formula	symmetry	case	method	remark	relative formation energy of O (most stable site = 0) under extreme Sc-rich conditions, at which a native defect forms at no energy cost [eV]	relative formation energy of O (most stable site = 0) under extreme Si-rich conditions, at which a native defect forms at no energy cost [eV]	defect formation energy relative to the lowest-energy O site, with chemical potentials halfway between their extremes [eV]
scandium monosilicide	Cmcm, orthorhombic	substitutional O (O_Si) in the off-centre configuration	PBEsol	not checked against measurements	0.00	2.31	0.61